1. CH$_3$CH(CH$_3$)NCHCHNC(CH$_2$)CH$_3$* → CH$_3$CH(CH$_3$)NCHCHNC(CH)CH$_3$* + H* on Al/Co-terminated CoAl(110): optB88-vdW//rev-vdW-DF2 (remark: the same calculation in rev-vdW-DF2 missed its lab check; the program warned about an electronic state) transition-state energy relative to the adsorbed reactant 0.28 eV, TS energy vs. gas-phase reactant -3.49 eV